DFT results

Calculations on the (110) surface of Pb2SeTe (P4mm) (12.7 Å film) with DFT-PBEsol yield an ionization energy of 4.55 eV.
Calculations on TiTa (Cmmm) with DFT-PBE (remark: doubtful: it includes the strain energy of another functional's geometry) yield an E_form of 0.08 eV per atom.
Calculations on Ag substituting for Zn in NaZnSb (P4/nmm) (1 in 8) with PET-OMat-S (machine-learned potential) yield a substitution energy of 0.11 eV.
Calculations on the CsCl-type HfOs(110) surface (9.1 Å film) with PW91 yield a calculated band-gap energy of 0.00 eV.
With DFT-PBEsol, we obtain for the (100) surface of rutile VO2 (P42/mnm) (11.4 Å film) a N(E) within ~0.2 eV of E_F of 0.471 states/eV per atom, a spin polarization near E_F of 80.67 % and a maximum site-projected spin moment of 1.264 Bohr magnetons.
With DFT (LDA), we obtain for a 2D sheet of FeCl2 (R-3m) (2 layers) a N(E) within ~0.2 eV of E_F of 0.933 states/eV per atom, a spin polarization near E_F of -100 % and a maximum site-projected spin moment of 3.375 Bohr magnetons.
Calculations on Cd on the Mg site (CdMg) (site 1 of 7) in BaMg14Ga (Amm2) (1 in 28) with DFT (LDA) yield a N(E) within ~0.4 eV of E_F of 0.469 states/eV per atom.
With revTPSS, we obtain for In3AsSb2 (P-3m1) a N(E) within ~0.4 eV of E_F of 0.475 states/eV per atom.
With DFT-PBEsol, we obtain for the TaNbP2(11-20) surface (P-6m2) (9.9 Å film) a N(E) within ~0.2 eV of E_F of 0.495 states/eV per atom.
Calculations on NbW2SnS8 (P-6m2) with rSCAN yield a N(E) within ~0.4 eV of E_F of 0.220 states/eV per atom.
Calculations on the neutral O vacancy (VO) (next to 3 La, 6 O and 3 Y) in LaY2LuO6 (P3m1) (30-atom cell) with DFT-r2SCAN yield a calculated largest gap near E_F of 2.632 eV and a calculated HOMO-LUMO gap of 1.331 eV.
With PET-OMAD-S (machine-learned potential), we obtain for As on the Si site (AsSi) (site 6 of 8) in Ge3Si4 (Imm2) (1 in 16) a substitution energy of 0.49 eV.
With DFT (LDA), we obtain for a sheet of MnBiSbTe4 (R3m) (2 layers) a maximum site-projected spin moment of 4.563 Bohr magnetons.
With HSE06@PBE, we obtain for the (100) surface of SnSiO4 (P-421m) (6.7 Å film) a calculated direct band gap of 3.658 eV.
With DFT-PBEsol, we obtain for the MgHgO2(11-20) surface (P3m1) (8.4 Å film) an ionization energy of 6.05 eV.
With PBE+D3(BJ), we obtain for the Sn2GeSi(11-20) surface (R3m) (6.3 Å film, hydrogen-capped) an ionization energy of 4.60 eV.